First-principles data

crystal & space group & system & functional & remark & ²⁷Al isotropic hyperfine coupling constant [MHz] & axial hyperfine coupling constant b of ²⁷Al with A∥ = a + 2b [MHz] \\
\hline
wurtzite AlN & - & missing N atom ($\mathrm{V_{N}}$), charge -2, spin 1/2, about Cs symmetry, nucleus: Al with 4 N at 1.87 to 1.91 Å, 3.35 Å from the atom with the most spin, mean of 2 alike & DFT-HSE06 & the isotropic part lacks core polarization & 12.9 & 0.85 \\
alpha-Al$_2$O$_3$ & R$\bar{3}$c & C at the Al position next to a H interstitial ($\mathrm{C_{Al}}$–$\mathrm{H_{i}}$), charge -1, spin 1/2, about C1 symmetry, nucleus: Al with 6 O at 1.84 to 2.13 Å, 3.08 Å from the atom with the most spin & PBEsol on HSE06 geometries & this charge is never the stable one; the isotropic part lacks core polarization & 15.5 & 1.59 \\